clean Ru(0001) surface, surface Ru atom (bonded to 9 Ru, and to Ga of the adsorbate; level with the adsorbate-free surface's top heavy atom; one of 3 alike) beside the adsorbed product of the step GaMe3 → GaMe2* + Me*, coverage = 0.99/nm2 by r2SCAN ΔSCF on r2SCAN+rVV10 geometries (remark: its lab check passed, but had no case like this; the product may have lower forms) => Ru 3d5/2 binding energy (referenced to the Fermi level, calibrated to one measured line) 279.66 eV, Ru 3d5/2 core-level shift with respect to the substrate line -0.33 eV, initial-state contribution to the Ru 3d5/2 core-level shift relative to the substrate peak -0.28 eV, final-state component of the Ru 3d5/2 CLS (referenced to the substrate line) -0.05 eV
clean (110)-oriented RuAl surface, surface Ru atom (bonded to 6 Al and 4 Ru, and to 2 Cl of the adsorbate; 0.2 Å above the adsorbate-free surface's top heavy atom) beside reacted WCl6 (split into Cl4W (on Al and Ru) and 2 × Cl (on Al and Ru)), coverage = 1.00/nm2 by PBEsol ΔSCF on r2SCAN+rVV10 geometries (remark: its lab check passed, but had no case like this; its calibration, in a metal, may not carry over; other products may be lower) => Ru 3d5/2 binding energy (referenced to the Fermi level, calibrated to one measured line) 278.89 eV